| Crystal | Space group | Theory | Remark | Formation energy [eV/atom] |
|---|---|---|---|---|
| In3BN3Sb | P3m1 | HSE | doubtful: it includes the strain energy of another functional's geometry | 0.3 |
| PdCoNiSi$_{6}$ | Imm2 | r²SCAN | - | -0.3 |
| MnIrO$_{4}$ | C2/m | MS-B86bl | doubtful: it includes the strain energy of another functional's geometry | -0.9 |
| ordered V$_{3}$Te$_{0.5}$Se$_{0.5}$ | P3 | r²SCAN | - | -0.2 |
| Nb$_{3}$MoCo$_{3}$Al | P$\bar{6}$m2 | PET-OMat-S (machine-learned potential) | - | 0.1 |
| Ti$_{4}$RuCu$_{3}$ | Pmm2 | r²SCAN | - | -0.2 |
| TaCuAgAl | F-43m | MACE-MPA-0 (machine-learned potential) | - | 0.2 |
| Lu2AlSi2 | Immm | GGA-PBEsol | - | -0.7 |
| Zr$_{4}$MnPd$_{3}$ | P4/mmm | r²SCAN+rVV10 | - | -0.5 |
| ZrS$_{2}$O$_{6}$ | P$\bar{3}$m1 | SevenNet-l3i5+D3(BJ) (machine-learned potential) | - | -1.9 |
| YAg3Sb2 | P-3m1 | r²SCAN | - | -0.4 |
| FeCuSi | Cmcm | GAM | doubtful: it includes the strain energy of another functional's geometry | -0.3 |